At the r2SCAN level, a Mg atom occupying an Ag lattice site in AlCuAg2Sc4 (R-3m) (1-in-8 replacement) shows a ΔE_sub of 0.44 eV.
At the r²SCAN+SOC level, MgPd8 (I4/mmm) shows a near-Fermi-level density of states (DOS, window half-width ≈ 0.2 eV) of 1.161 states/eV per atom.
According to PBEsol+DMFT, a (11-20) slab of NiHfP (P63/mmc) (film thickness 3.7 Å) has a largest lasting magnetic moment of any d shell in the paramagnetic regime of 0.047 μ_B, an instantaneous d-shell moment (maximum over sites) of 0.991 μ_B and an effective mass enhancement of 1.107.
At the HSE06 level, H4Mn2P2SO9 (P1) (far configuration) (remark: not the ground state; doubtful) shows a calculated widest gap in the density of states around EF of 2.169 eV.
At the r2SCAN level, a neutral Pt vacancy (site 1 of 5) in TaVPt14 (P4/mmm) (32-atom cell, from the pure elements) shows a formation energy of 0.89 eV.
According to r²SCAN+rVV10, GaBiO3 (P21/c) has an average volume per atom of 13.8 Å³ per atom.
At the r²SCAN+SOC level, a Sb atom occupying a Sn lattice site in SnAgSc (P63mc) (1-in-12 replacement) shows a near-Fermi-level density of states (DOS, window half-width ≈ 0.4 eV) of 0.317 states/eV per atom.
At the MVS level, a (100) slab of ordered InP0.4As0.6 (I-4m2) (film thickness 8.5 Å) shows an ionization energy of 5.61 eV.
According to PET-MAD-S 1.6 (machine-learned potential), a neutral F interstitial in Cd6SSe3Te2 (Cm) (24-atom cell, from the pure elements) has a formation energy of -2.38 eV.
At the r²SCAN+D3(BJ) level, a neutral Cd-on-Te antisite (site 2 of 4) in ordered CdS0.5Te0.5 (R3m) (48-atom supercell, referenced to the pure elements) (remark: doubtful) shows a formation energy of 3.19 eV.
According to SOGGA11, GaZnAg (I4mm) has a near-Fermi-level density of states (DOS, window half-width ≈ 0.4 eV) of 0.242 states/eV per atom.
At the SevenNet-l3i5 (machine-learned potential) level, Al4Nb (Cm) shows a ΔEf of -0.29 eV/atom.
At the LDA level, PbInTlCaBr6 (R3) shows a hole effective mass mh* harmonically averaged over directions of 4.864 m₀.
According to HSE06+D3(BJ), a Sb atom occupying a Se lattice site (site 4 of 5) in VMo3S3Se5 (P3m1) (1-in-15 replacement) has a near-Fermi-level density of states (DOS, window half-width ≈ 0.4 eV) of 0.156 states/eV per atom and a maximum local spin moment of 1.189 μ_B.
According to HSE06, AgSrTeF (P4/nmm) has an average volume per atom of 22.9 Å³ per atom.
At the PBEsol level, Pb substituting for Sn in Au5Sn (R32) (1 in 4) shows a near-Fermi-level density of states (DOS, window half-width ≈ 0.4 eV) of 0.269 states/eV per atom.
According to SevenNet-0 (machine-learned potential), an Au atom occupying a Zn lattice site in ZnPd6Cr (Pmmm) (1-in-4 replacement) has a ΔE_sub of 1.20 eV.
At the rMS-RPBEl level, a neutral S self-interstitial in Sc4PSe2S (P2/m) (32-atom supercell, referenced to the pure elements) (remark: doubtful: it includes the strain energy of another functional's geometry) shows a formation energy of 2.62 eV.
According to MACE-MPA-0 (machine-learned potential), Ni4Au3In2 (C2/m) has an incompressibility of 136 GPa.
According to MACE-MPA-0 (machine-learned potential), a neutral Ga vacancy (5-fold site) in Y2Ni4Ga3Si (P-4m2) (30-atom cell, from the pure elements) has a formation energy of 1.95 eV.
According to r²SCAN-L, a neutral Pt-site vacancy (site 4 of 4) in Pt9HfSc2 (P4/mmm) (24-atom supercell, referenced to the pure elements) (remark: doubtful: it includes the strain energy of another functional's geometry) has a formation energy of 1.75 eV.
At the PBEsol level, a (010) slab of BiMoTi4 (C2/m) (film thickness 6.8 Å) shows a near-Fermi-level density of states (DOS, window half-width ≈ 0.2 eV) of 1.268 states/eV per atom.
According to PBEsol, H substituting for O in Gd2O3 (Ia-3) (1 in 24) has a total magnetization of the cell of 111 μ_B and a maximum local spin moment of 6.846 μ_B.
At the PET-MAD-S 1.6 (machine-learned potential) level, Ga2Au3Pd3 (P-62m) (remark: without LO-TO splitting) shows a highest Γ-point phonon frequency of 194 1/cm.